## Te at the Se position paired with a vacancy of Se across the layer in a free-standing 2H-WSe2 monolayer
r²SCAN+rVV10 results
remark: not checked against measurements
neutral-defect formation energy with μ_Te and μ_Se from solid Te and solid Se: 3.86 eV